Task: estimate the LDA result for PtPd2IrSi4 (space group Pm) (remark: doubtful: the k-mesh, or the interpolation on it, may be too coarse).
Answer: density of states within about 0.2 eV of the Fermi level 0.261 states/eV per atom

Q: What does r2SCAN give for hcp Cu (space group P6_3/mmc) (at 6 GPa)?
A: The density of states within about 0.2 eV of the Fermi level is 0.293 states/eV per atom.